sapphire (Al₂O₃), nitrogen–nitrogen defect pair (N_O–N_O), charge +1, spin 1/2, about C1 symmetry, nucleus: Al with 5 O at 1.84 to 1.99 Å and 1 N at 1.93 Å, 1.93 Å from the atom with the most spin
functional: PBEsol on HSE06 geometries
remark: the sign means little, as η is near 1
²⁷Al nuclear quadrupole coupling constant (NQCC): -4.86 MHz

AlN, oxygen–vacancy defect pair (O_N–V_N), charge -1, spin 1/2, about Cs symmetry, nucleus: Al with 2 N at 2.01 to 2.02 Å and 1 Al at 2.61 Å, with the most spin
functional: r2SCAN on HSE06 geometries
²⁷Al nuclear quadrupole coupling constant (NQCC): -5.48 MHz
N↑ − N↓ in the atom's Voronoi cell: 0.234 electrons